Simulation summary

According to HSE06 fit to orders, Monte Carlo, BaFe2O4 [Cmc21] (transition: Néel) has a Néel temperature by the fit to orders in HSE06 of 740 K. In experiments on it, the Néel temperature is 900 K. According to HSE06 fit to orders, Monte Carlo, orthorhombic CaVO3 has a Néel temperature by the fit to orders in HSE06 of 62 K. According to HSE06 fit to orders, Monte Carlo, zircon GdVO4 (transition: Néel) has a Néel temperature by the fit to orders in HSE06 of 2 K. Experiment gives it a Néel temperature of 2.4 K (zircon type).